monoclinic Sr2GaGeN (P2_1/m), Gd_Sr defect, crystallographic site 2e at (0.2, 0.25, 0.97), synthesis conditions most favoring the defect by r2SCAN with HSE06 band edges (remark: further charges may be stable) -> E_form (EF at midgap) 0.65 eV
orthorhombic LaIrIn3 (Pnma) by r2SCAN meta-GGA -> size of the Ir NMR quadrupolar coupling CQ 74.3 MHz, Ir NQR frequency ν_NQR (highest line) 37.2 MHz
tetragonal La3AuIn2 (P4/mmm) by r2SCAN meta-GGA -> principal EFG component Vzz at the Au site 4.97 ×10²¹ V/m², Au quadrupolar asymmetry parameter ηQ 0.00, size of the Au NMR quadrupolar coupling CQ 65.7 MHz, Au NQR frequency ν_NQR (highest line) 32.9 MHz
monoclinic Bi2Sn4Se7 (C2/m) by r2SCAN with spin–orbit coupling (remark: The undoped crystal's own electrons and holes change the coefficient by 10 μV/K or more up to 10²⁰ per cm³ at 300 K, up to 10²⁰ at 600 K and up to 10²¹ at 900 K, and the second set's often at heavier doping and lower temperature too. Those values, of which some even have their sign reversed, hang on the overlap, and on giving electrons and holes the same relaxation time. r2SCAN can close a real gap. HSE06 gives these bands no gap) -> Seebeck coefficient S of the undoped material at room temperature along the principal axis of lowest conductivity 35 μV/K
orthorhombic KNp2Se6 (Immm) by HSE06 hybrid DFT -> calculated bandgap energy 0.25 eV
I4_1md NbAs(001)/Fm-3m CaO(100) stack by r2SCAN+rVV10 (remark: this method failed a lab check: work of separation) -> interface separation energy 0.60 J/m^2
Mg2Pt3Sb (R-3m) by r2SCAN meta-GGA -> principal EFG component Vzz at the Pt site -18.6 ×10²¹ V/m², Pt quadrupolar asymmetry parameter ηQ 0.91
rhombohedral VSeS (R-3m) by r2SCAN with spin–orbit coupling -> magnetic anisotropy constant K -1.50 MJ/m³, magnetocrystalline energy -0.54 meV per magnetic atom